According to HSE06-D3(BJ)//r2SCAN+rVV10, the reaction Cu(CO)* + CO(g) → Cu(CO)2* at a top Cu atom (originally bonded to 3 Cl) on CuCl(110) facet (1.60 nm² supercell) (remark: not checked against measurements; a state may be metastable; the whole slab distorted, so it may not be the real surface) has a reaction energy of ligand uptake of -0.09 eV. At the r2SCAN+rVV10 level, the reaction Si(OCH3)* + CH3OH(g) → Si(OCH3)2* + H* (on O) at a top Si atom (originally bonded to 4 O) on amorphous SiO2 with 1.4 free OH per nm² (1.45 nm² cell) (remark: not checked against measurements; a state may be metastable; another Si also takes a fifth neighbour, which the equation doesn't show; one patch of a glass that a learned potential made; the site is in a strained three-membered ring; the surface is metastable, as it has a lower form) shows a reaction energy of ligand uptake of -1.09 eV. According to ωB97M-V//r2SCAN+rVV10, the reaction Zr(tfac)* + F* + Htfac(g) → Zr(tfac)2* + HF(g) (tfac = trifluoroacetylacetonate) at a top Zr atom (originally bonded to 6 F; already out on the surface, 6.4 Å from its lattice site) on fluorinated (-111) facet of m-ZrO₂ carrying 18.0 F per square nanometre (1.33 nm² supercell with the surface rebuilt) (remark: not checked against measurements; crowded by its periodic images; the surface has many rebuilt forms, and lower ones may exist; the surface is metastable, as it has a lower form) has a reaction energy of ligand uptake of -0.67 eV. According to r2SCAN+rVV10, the reaction Fe(py)* + pyridine(g) → Fe(py)2* (py = pyridine) at a top Fe atom (originally bonded to 5 Cl) on FeCl₂(10-14) facet (1.50 nm² supercell) (remark: not checked against measurements) has a reaction energy of ligand uptake of -0.56 eV.